When a P63/mmc Ru(0001)/Cmcm AgCuS(001) junction is calculated with r2SCAN+rVV10, the shortest distance across is 2.35 Å and the interface dipole is 0.66 eV.
When Pa-3 SrN2O6(100)/P-43m Cu3TaSe4(100) is calculated with r2SCAN+rVV10 with HSE06 band edges, the valence offset (film less substrate) is -4.50 eV and the conduction offset (film less substrate) is -1.11 eV.
When I4/mmm SrO2(001)/R-3m BaNiF6(10-10) is calculated with r2SCAN+rVV10 with HSE06 band edges, the valence offset (film less substrate) is 2.48 eV and the conduction offset (film less substrate) is 3.21 eV.
We ran r2SCAN+rVV10 with HSE06 band edges on I41/amd YSi2(001) on P4/nmm LaSF(001) (remark: this method failed a lab check: a barrier's change between two metals on one substrate) and found that its electron barrier is 0.00 eV and its hole barrier is 2.35 eV.
When Cmcm SrSn(010) on P63/mmc Tb(10-11) is calculated with r2SCAN+rVV10, the work of separation is 1.26 J/m², the shortest distance across is 3.11 Å and the contact potential is -1.09 eV.
When the In0.375Al0.625As–GaAs0.625Sb0.375 heterointerface, pseudomorphic on InP(001) is calculated with HSE06 + spin-orbit coupling, the electron barrier from the first layer into the second is -0.302 eV, the hole barrier from the first layer into the second is -0.672 eV, the theoretical first layer's gap is 1.611 eV and the theoretical second layer's gap is 0.637 eV.
We ran r2SCAN+rVV10 on the NiSi2(111)/1L-WSSe (Se side down) junction and found that its unrelaxed work of separation is 0.366 J/m², its spacing is 3.251 Å, its work function of the contact is 4.548 eV and its change of vacuum level on adding the sheet is 0.528 eV.
We ran r2SCAN+rVV10 with HSE06 band edges on Pt(001) on a SrO(001) (rock salt structure) substrate and found that its electron barrier is 2.98 eV.